DFT results

| compound | symmetry | case | theory | remark | ΔEf [eV] |
|---|---|---|---|---|---|
| HgIr2O6 | #162 | neutral Ir self-interstitial, 27-atom cell, from the pure elements | AM05 | doubtful: it includes the strain energy of another functional's geometry | 0.8 |
| SnAuSb | #156 | neutral Sn antisite on the Sb site, 27-atom cell, from the pure elements | PET-OMat-S (machine-learned potential) | - | -0.1 |
| Pb4SSe2Te | #10 | neutral Te antisite on the Pb site (next to 1 S, 3 Se and 2 Te), 32-atom cell, from the pure elements | PBEsol | - | 1.6 |
| Pb6S4SeTe | #8 | neutral Te antisite on the S site (site 2 of 4), 36-atom cell, from the pure elements | LDA | - | 0.6 |
| PtCaAs | #187 | neutral Pt antisite on the As site, 24-atom cell, from the pure elements | AM05 | doubtful: it includes the strain energy of another functional's geometry | 1.8 |
| Mn2ZrLiSe6 | #164 | neutral Se antisite on the Mn site, 30-atom cell, from the pure elements | SevenNet-l3i5 (machine-learned potential) | doubtful: it includes the strain energy of another functional's geometry | 2.0 |
| Mg2AgGeTe4 | I-42m | neutral Ge vacancy, 32-atom cell, from the pure elements | r2SCAN | - | 0.1 |
| Ga5AlP4Sb2 | Pmm2 | neutral Al vacancy, 48-atom cell, from the pure elements | PBEsol | doubtful | 4.0 |